Calculated properties

formula; space group; method; remark; formation enthalpy [eV atom⁻¹]
Ba2Ga4SeS3Te4; Pm; DFT (PBEsol); -; -0.95
Ca₂TlIO₆; R3; DFT (PBEsol); -; -1.65
Sc₂InGaN₄; C2/m; vdW-DF3-opt2; -; -1.03
Zn2BN2Cl; C2/c; PET-MAD-S 1.6 (machine-learned potential); -; -0.77
TiCuAl; Immm; DFT (PBEsol); -; -0.29
Cu₂TlGaSe₄; I4̄2m; DFT (PBEsol); -; -0.33
Cd₃Y₆Al₂In; Immm; DFT-LDA; doubtful: it includes the strain energy of another functional's geometry; -0.43
Hf2TiV3In2C2; Fmmm; vdW-DF2; -; -0.23
LiFeF₆; R3̄; DFT (PBEsol); -; -2.13
Pb₂Si; Imma; DFT-LDA; doubtful: it includes the strain energy of another functional's geometry; 0.34
Si₃Ge₃N₈; R3̄m; r2SCAN+D3(BJ)-ATM; -; -0.66
Nb₃Ag₂; I4/mmm; MACE-MPA-0 (machine-learned potential); -; 0.10
Li₃SeO₄F; P4̄3m; DFT (r2SCAN); -; -1.82
Ca₂AlIn₃O₈; Pm; DFT-LDA; -; -2.43
HfRhPt; P6₃/mmc; OFR2; -; -0.95
Cs2RbK3TeS2Se3; P1; DFT-LDA; -; -1.07
Au₆MgAl; Fm3̄m; hybrid DFT (HSE06); -; -0.29
InAuSb₂; Cmmm; mBEEF; doubtful: it includes the strain energy of another functional's geometry; -0.13
TiIr₂In; P4/mmm; rMS-RPBEl; -; -0.48
ZrTiNb₂Si₂; P4mm; hybrid DFT (HSE06); -; -0.73
MoRh₂Zn; P4/mmm; DFT (PBEsol); -; -0.33
CuS₂Cl; C222₁; rVV10; -; -0.38
As₃PTe₆; Pm; rVV10; -; 0.04
PbSi4C3Ge2; Cm; DFT-LDA; doubtful: it includes the strain energy of another functional's geometry; 0.36
Mg₇Se₆Te; R3m; hybrid DFT (HSE06); -; -1.35
MnAg₂; P4/nmm; DFT (PBEsol); not the ground state; 0.23
Ag2Zn2TeO6; C2/m; DFT (PBEsol); -; -0.93
MgZr₂Ti; P4/mmm; TPSS; doubtful: it includes the strain energy of another functional's geometry; 0.00
pyrochlore Ca₂Ta₂O₇; -; DFT-LDA; doubtful: it includes the strain energy of another functional's geometry; -3.43
InSbSeTe₂; C2/m; HSE06+D3(BJ); -; -0.33
Ca2HgCuP2; P-6m2; DFT (PBEsol); -; -0.63
KPbF₃; Pmmn; DFT (PBEsol); -; -2.44